First-principles data

Compound, Space group, System, Method, Remark, Result
In2Te2Se, Cc, "N on Te's site, site 4a at 0.15 0.28 0.9", r2SCAN+rVV10 with HSE06 band edges, further charges may be stable, (0/−) acceptor level above the valence band 0.23 eV; (0/−) acceptor level below the conduction band 1.45 eV
L10 FePt, P4/mmm, "neutral Fe vacancy, Fe-rich", r²SCAN, -, E_form 1.49 eV